Calculated properties

DFT-r2SCAN run on NbN (Fm-3m), under a constant hydrostatic pressure of 4 GPa, in tension along [111], other stresses relaxed, stress and strain counted from the hydrostatic state (remark: in r2SCAN the structure is unstable, or nearly so, even before it's strained) finished: distance between the Nb-N neighbours that the load stretches most (at 12.5% tensile strain) = 2.227 Å, distance between the Nb-N neighbours that the load stretches most (at 15% tensile strain) = 2.237 Å, distance between the Nb-N neighbours that the load stretches most (at 17.5% tensile strain) = 2.250 Å, distance between the Nb-N neighbours that the load stretches most (at 20% tensile strain) = 2.264 Å, distance between the Nb-N neighbours that the load stretches most (at 22.5% tensile strain) = 2.279 Å, distance between the Nb-N neighbours that the load stretches most (at 25% tensile strain) = 2.296 Å